formation of WO(OH)Cl2I from WO2Cl2 and HI via gas-phase addition
functional: ωB97X-D3(BJ)
Hirshfeld stockholder charge of the first reactant's tungsten atom: 0.78 e
H–I bond length (reacting bond, second reactant): 1.61 Å
Mayer bond order (MBO) of the reactive H–I bond in the second reactant: 0.99